With a fit to the RPA's screening (on r2SCAN's bands), we obtain for LaF3 in P-3m1 a screening parameter of 1.37 Å⁻¹.